## Sr3BeO4 (Pnma)
r2SCAN+rVV10 results
theoretical density: 4.76 g cm⁻³
decomposition energy (negative if stable): 30 meV/atom
energy of cohesion: 5.65 eV per atom

## stannite Cu2ZnSiTe4 (I-42m)
HSE06 results
computed E_gap: 1.0 eV
expt.: band gap = 1.47 eV (stannite, 300 K, direct)

## Si5O4Se6 (I-4)
r2SCAN results
mean atomic volume: 28 Å^3/atom

## Pt2Si3 (P63/mmc), element: Pt
r2SCAN results
surface energy for the energetically favored orientation and termination: 1.14 J/m^2
Φ (lowest-energy face, lowest-energy termination): 4.97 eV
top-view Pt coverage of the most stable facet: 37 %

## ordered Na0.5Li0.5GaGeSe4 (P-4)
r2SCAN+rVV10 results
mean atomic volume: 26 Å^3/atom

## LaPt4Hg (P63mc), (20-21) facet
r2SCAN results
surface energy σ: 1.3 J/m^2

## K3Al2F9 (P63/m)
r2SCAN+rVV10 results
E_form: -3.6 eV per atom

## Zr14N15 (P-3m1)
r2SCAN results
net magnetization: 0.0 μ_B/atom

## BaInAsTe (P21/c)
HSE06 results
computed E_gap: 1.0 eV

## Ga2Ge2O7 (C2/c), interstitial H
the study of a defect (r2SCAN, against HSE06's band edges, with one trapped carrier's self-interaction removed) results
defect formation energy for a midgap Fermi level, minimized over the allowed atomic chemical potentials: -0.41 eV

## Zn2Br2ClF (Cmc21)
HSE06 results
mean atomic volume: 29 Å^3/atom

## TbCuAuAs2 (P3m1), neutral Tb monovacancy, Tb-rich regime
r2SCAN results
formation enthalpy: 4.8 eV